{"compound": "intermetallic Cu4AgAl5", "space_group": "P4/mmm", "system": "-2.4% uniaxial strain along [110]", "method": "HSEsol", "remark": "doubtful: it relaxed to a cell whose proportions differ from the given one's by over 8%", "volume [Å³/atom]": 14}
{"compound": "MnFe2Si3 (manganese iron silicide)", "space_group": "Cmmm", "method": "PBEsol", "bulk modulus [GPa]": 189}
{"compound": "MnAl2TiO6", "space_group": "R3", "system": "+1% biaxial strain in the (0001) plane, other dimensions held", "method": "AM05", "remark": "not the ground state", "net magnetic moment [μB/atom]": 0.5}
{"compound": "ordered In0.5Al1.5NAs", "space_group": "Cmm2", "system": "on the lattice of InGa3N2As2", "method": "HSE06", "computed band gap [eV]": 0.0}
{"compound": "ordered In0.875Al0.125P", "space_group": "Pmm2", "method": "OFR2", "computed band gap [eV]": 0.0}
{"compound": "VRu2MoN4 (vanadium ruthenium molybdenum nitride)", "space_group": "P3m1", "method": "v2-sregTM", "computed band gap [eV]": 0.0}
{"compound": "Sr2CuO2ClI", "space_group": "I4mm", "method": "LDA", "remark": "doubtful: it includes the strain energy of another functional's geometry", "formation energy [eV/atom]": -2.4}
{"compound": "ordered Hg0.5Zn0.5Se0.5Te0.5", "space_group": "Pmn21", "method": "r²SCAN", "formation energy [eV/atom]": -0.4}
{"compound": "Sn5S2SeTe2", "space_group": "R-3m", "system": "+0.8% biaxial strain in the (0001) plane", "method": "PBEsol", "volume [Å³/atom]": 27}
{"compound": "C4H7I2NS2", "space_group": "Cc", "system": "+2.4% uniaxial strain along [010]", "method": "HSE06", "computed smallest direct gap [eV]": 3.251}
{"compound": "intermetallic TiV2Ga3", "space_group": "Cmmm", "method": "PBEsol", "lowest optical phonon at the zone centre (negative if imaginary) [cm⁻¹]": 172.7}
{"compound": "intermetallic TiTaIrCo5", "space_group": "Pmm2", "method": "PBEsol", "formation energy [eV/atom]": -0.4}
{"compound": "intermetallic TaV3Ir2Co4", "space_group": "Cmmm", "method": "BEEF-vdW", "remark": "doubtful: it includes the strain energy of another functional's geometry", "energy relative to the Amm2 order [meV/atom]": -17.87}
{"compound": "Cu2CdIn2Se5 (copper cadmium indium selenide)", "space_group": "Cm", "system": "+1.6% biaxial strain in the (001) plane", "method": "PBEsol", "energy relative to the unstrained cell [meV/atom]": 2.525, "mean in-plane stress, positive in tension [GPa]": 1.003}
{"compound": "Cl1 P1 Ta1", "space_group": "Cm", "system": "-2% biaxial strain in the (001) plane", "method": "vdW-DF-C09", "density of states within about 0.2 eV of the Fermi level [states/eV per atom]": 0.406, "energy relative to the unstrained cell [meV/atom]": 6.385, "mean in-plane stress, positive in tension [GPa]": -2.489}
{"compound": "Ge1 Sc4 Se7", "space_group": "P-3m1", "system": "+1.5% uniaxial strain along [11-20]", "method": "r²SCAN", "computed band gap [eV]": 1.2}
{"compound": "C24H20O4", "space_group": "P21/c", "method": "LDA", "computed smallest direct gap [eV]": 0.420}
{"compound": "Ni1 Sb4 Te7", "space_group": "P-3m1", "method": "rev-vdW-DF2", "volume [Å³/atom]": 30}
{"compound": "LiVTe2 (lithium vanadium telluride)", "space_group": "P63/mmc", "method": "r²SCAN", "remark": "without LO-TO splitting", "highest zone-center phonon frequency [cm-1]": 339}
{"compound": "Ag1 Ga1 Mg2 Se1 Te3", "space_group": "Cm", "system": "Cm order with 67% unlike pairs", "method": "CAM-B3LYP", "computed band gap [eV]": 4.7}
{"compound": "ordered Zr1.5Ti1.5TaN", "space_group": "Fmmm", "method": "PET-OMAD-S (machine-learned potential)", "volume [Å³/atom]": 16}
{"compound": "Ti2ZrSe5Te", "space_group": "P3m1", "system": "-3% biaxial strain in the (0001) plane", "method": "r²SCAN", "computed band gap [eV]": 0.0}
{"compound": "intermetallic LaPdAl", "space_group": "Pnma", "method": "PBEsol+U", "density of states within about 0.4 eV of the Fermi level [states/eV per atom]": 0.520}
{"compound": "Mg4MnSTe4", "space_group": "I-4", "method": "LAK", "remark": "doubtful: it includes the strain energy of another functional's geometry", "formation energy [eV/atom]": -1.0}
{"compound": "RbAgC2", "space_group": "P42/mmc", "method": "PET-MAD-S 1.6 (machine-learned potential)", "shear modulus (Hill average) [GPa]": 11.96, "Young's modulus (Hill average) [GPa]": 31.16, "elastic constant C11 [GPa]": 154.3, "elastic constant C12 [GPa]": 7.20, "elastic constant C13 [GPa]": 6.96, "elastic constant C33 [GPa]": 12.63}
{"compound": "C8 Cr1 Ta4 W1 Zr2", "space_group": "P-1", "system": "-3% biaxial strain in the (001) plane", "method": "r²SCAN", "volume [Å³/atom]": 11}
{"compound": "K2Li2HfSe4 (potassium lithium hafnium selenide)", "space_group": "C2/m", "method": "HISS", "remark": "without LO-TO splitting", "highest zone-center phonon frequency [cm-1]": 434}
{"compound": "intermetallic Ti2CuAl2", "space_group": "R3m", "system": "+2% uniaxial strain along [0001]", "method": "BEEF-vdW", "density of states within about 0.2 eV of the Fermi level [states/eV per atom]": 0.877}
{"compound": "intermetallic ScRh4Al3", "space_group": "R-3m", "system": "on the lattice of ScRh4Ga3", "method": "MACE-MPA-0 (machine-learned potential)", "elastic constant C44 [GPa]": 76.80, "Poisson's ratio (Hill average)": 0.290, "longitudinal speed of sound in a polycrystal [km/s]": 6.008, "transverse speed of sound in a polycrystal [km/s]": 3.267, "elastic Debye temperature [K]": 444.4}
{"compound": "intermetallic Hf4Ag3AuCu16", "space_group": "P-43m", "method": "r²SCAN", "volume [Å³/atom]": 14}
{"compound": "ordered Cd0.8Zn0.2S0.2Te0.8", "space_group": "Cm", "method": "PET-OMAD-S (machine-learned potential)", "volume [Å³/atom]": 31}
{"compound": "ordered Cs3Ta0.5Nb0.5S4", "space_group": "P-43m", "method": "r²SCAN", "density [g/cm³]": 3.654, "mean distance to the nearest neighbour [Å]": 2.724, "lattice constant a [Å]": 8.451, "mean distance from the S site to its first shell of neighbours [Å]": 2.287}